According to r2SCAN+rVV10, BaGa2SnS6 [C2/c] has a mean Bader charge (Ba) of 1.51 e, a mean Bader charge (Ga) of 1.34 e, a mean Bader charge (Sn) of 1.67 e and a mean Bader charge (S) of -0.98 e.